DFT results

Crystal  Space group  Case  Theory  Remark  Result
paralaurionite (lead chloride hydroxide)  -  H-site vacancy (VH)  r²SCAN+rVV10 with HSE06 band edges  further charges may be stable  number of unpaired electrons per defect of charge 0 1; number of unpaired electrons per defect of charge -1 0.00
zircon-type LuVO4  I41/amd  interstitial O, in the growth that favours it most  r²SCAN with HSE06 band edges  -  defect formation energy of the +2 charge state for E_F at the valence band edge 1.42 eV; defect formation energy of the +1 charge state for E_F at the valence band edge 1.50 eV; defect formation energy of the 0 charge state for E_F at the valence band edge 2.57 eV; defect formation energy of the -1 charge state for E_F at the valence band edge 5.89 eV; defect formation energy of the -2 charge state for E_F at the valence band edge 8.95 eV
Mo3MgS4  P-1  (001) slab, top layer MgS, then S, from the bulk band edges  r2SCAN  -  electron affinity χ 3.96 eV
MgPSeS2  C2/m  -  r²SCAN+rVV10 with HSE06 band edges  -  p-type pinning energy E_pin(p) − E_VBM 0.36 eV; n-type doping limit (E_CBM − E_F) 1.14 eV
boron nitride  -  Co(i) migration, zinc-blende, +1 charge state, unpaired electrons: 2  RPA+ on HSE06's orbitals  this method missed its lab check  E_m (3D) 1.43 eV
10H-ZnS  P63mc  interstitial S, in the growth that favours it most  r²SCAN with HSE06 band edges  -  formation energy (E_F = E_g/2) 2.13 eV
schafarzikite-type MnSb2O4  -  (100) slab, top layer SbO2, then Sb, from the bulk band edges  r²SCAN+U  -  electron affinity χ 3.94 eV
Ho2Si4CN6  P2_1/c  P-for-C substitution (PC), in the growth that favours it most  r²SCAN with HSE06 band edges  further charges may be stable  defect formation energy of the +1 charge state for E_F at the valence band edge 0.31 eV; defect formation energy of the 0 charge state for E_F at the valence band edge 4.11 eV; defect formation energy of the -1 charge state for E_F at the valence band edge 8.32 eV
Cs3B6H12Se4Br  P63mc  (11-20) surface, ending in Cs over 2 H and B2H2Se  r2SCAN  -  offset of occupied surface levels above the VB edge 0.43 eV; unoccupied surface-state position below the conduction band edge 0.70 eV; scalar surface stress ½ Tr f (positive if tensile) -0.1 N/m
Ni2Co3Fe2  C2/m  -  r2SCAN  -  shortest Co–Co bond length 2.38 angstrom; shortest Ni–Ni bond length 2.40 angstrom; Fe–Co nearest-neighbor distance 2.48 angstrom
Cu2Ca4BaN4  P4/ncc  (001) slab, top layer 4 Ca, then 4 N, from the bulk band edges  HSE06  -  electron affinity χ 1.60 eV
η-Ni2Ti4O  -  neutral Ti-site vacancy (VTi), site 48f at 0.44 0.12 0.12, Ti-rich  r2SCAN  -  unrelaxed formation energy E_f 3.11 eV; ΔM_net -4.7 μB